DFT results

When the (010) PdAu4In2 surface (Cmmm, No. 65) (top layer PdIn2, then 4 Au) is calculated with r2SCAN meta-GGA, the work function φ is 4.2 eV.
We ran r2SCAN meta-GGA on the (001) ScHfGe2 surface (Amm2, No. 38) (top layer Sc, then Ge) and found that its work function φ is 2.8 eV.
When the (31-3) Ti3Te4 surface (C2/m, No. 12) (top layer TiTe2 (out of TiTe4), then Ti) is calculated with r2SCAN+rVV10, the work function φ is 4.4 eV.
When the (110) surface of SrAgZn (Imm2) (ending in Ag over Zn) is calculated with r2SCAN meta-GGA, the work function φ is 3.4 eV.
When the (101) Ag2MnAlSe4 surface (I-4, No. 82) (top layer half a layer of Ag, then Se) is calculated with r2SCAN+rVV10, the work function φ is 5.8 eV.
When the (100) Mn3FeCo4 surface (P4/mmm, No. 123) (top layer 4 Co, then Mn3Fe) is calculated with r2SCAN meta-GGA, the work function φ is 4.0 eV.
When the (11-21) UNiAl surface (P-62m, No. 189) (top layer 2 Ni, then 2 U) is calculated with r2SCAN meta-GGA, the work function φ is 3.3 eV.
We ran r2SCAN meta-GGA on the (11-20) ZrIr3B4 surface (P63/m, No. 176) (top layer Zr2B2, then B) and found that its work function φ is 3.6 eV.